compound, symmetry, method, remark, onset of direct absorption at 1 per μm [eV], computed onset above band gap [eV], onset of direct absorption at 10 per μm [eV], direct absorption at 589 nm [per μm], efficiency of an ideal solar cell 0.5 μm thick by direct absorption [%]
Rb2TmYS4, "P2/m, monoclinic", r2SCAN+rVV10 shifted to the HSE06 gap, 4f levels left out, 3.93, 0.69, 4.00, 0.00, 0.1
Y2Cu2O5, "Pna21, orthorhombic", r2SCAN shifted to the HSE06 gap, -, 3.65, 0.03, 4.40, 0.00, 0.6
C18H18Cl2N2O2, "P-1, triclinic", r2SCAN+rVV10 shifted to the HSE06 gap, -, 4.10, 0.34, 4.42, 0.00, 0.0
C8H8CuF6N4Sb, "P-1, triclinic", r2SCAN+rVV10 shifted to the HSE06 gap, -, 2.95, 0.00, 2.98, 0.00, 5.2
C12H19Cl2N3OPd, "P-1, triclinic", r2SCAN+rVV10 shifted to the HSE06 gap, -, 4.57, 0.41, 6.05, 0.00, 0.0
RhPCl2, "P3m1, trigonal", r2SCAN+rVV10 shifted to the HSE06 gap, -, 3.32, 0.42, 3.39, 0.00, 1.8
KBaUCl6, P-31c, r2SCAN+U shifted to the HSE06 gap, -, 3.22, 0.01, 3.58, 0.00, 2.4
Ag2CdZnF8, P-1, r2SCAN shifted to the HSE06 gap, -, 2.85, 0.09, 2.99, 0.00, 6.2
C6H20Cl2N4O4S, "C2/c, monoclinic", r2SCAN+rVV10 shifted to the HSE06 gap, -, 6.30, 0.55, 8.58, 0.00, 0.0
C16H6O8Pb2, C2/m, r2SCAN+rVV10 shifted to the HSE06 gap, -, 3.25, 0.00, 3.71, 0.00, 2.6
Ba2Ti4O9F2, "C2/m, monoclinic", r2SCAN shifted to the HSE06 gap, -, 4.29, 0.18, 4.85, 0.00, 0.0
double perovskite Sr2NdTaO6, -, r2SCAN shifted to the HSE06 gap, 4f levels left out, 5.59, 0.30, 5.77, 0.00, 0.0
CsCuMgF6, "Imma, orthorhombic", r2SCAN shifted to the HSE06 gap, -, 3.64, 0.04, 3.96, 0.00, 0.6
Ba3Te2F2, "C2/m, monoclinic", r2SCAN+rVV10 shifted to the HSE06 gap, -, 2.93, 0.33, 3.16, 0.00, 4.8
NaTl3Zn2F8, "P-3m1, trigonal", r2SCAN shifted to the HSE06 gap, -, 5.14, 0.07, 5.27, 0.00, 0.0
NaSr3RuO6, "R-3c, rhombohedral", r2SCAN shifted to the HSE06 gap, -, 2.94, 0.01, 3.02, 0.00, 4.3
NaLi4I5, "I4/mmm, tetragonal", r2SCAN+rVV10 shifted to the HSE06 gap, -, 5.19, 0.03, 5.80, 0.00, 0.0
Cs3V4O8(TeO3)2Cl, "Pnnm, orthorhombic", r2SCAN+U shifted to the HSE06 gap, -, 3.41, 0.03, 3.50, 0.00, 1.5
FrNaF2, P4/nmm, r2SCAN shifted to the HSE06 gap, -, 7.27, 0.39, 8.17, 0.00, 0.0
poitevinite (CuSO4·H2O), -, r2SCAN+rVV10 shifted to the HSE06 gap, -, 4.27, 0.03, 4.57, 0.00, 0.0
C7H5NdO7S, "P-1, triclinic", r2SCAN+rVV10 shifted to the HSE06 gap, 4f levels left out, 4.41, 0.02, 4.46, 0.00, 0.0
Rb2NaLaCl6, "P21/c, monoclinic", r2SCAN+rVV10 shifted to the HSE06 gap, -, 6.91, 0.09, 6.95, 0.00, 0.0
Ca5V3O12F, P63/m, r2SCAN shifted to the HSE06 gap, -, 5.58, 0.03, 5.66, 0.00, 0.0
CsNaNpCl6, P-31c, r2SCAN+rVV10 shifted to the HSE06 gap, -, 3.79, 0.03, 4.99, 0.00, 0.2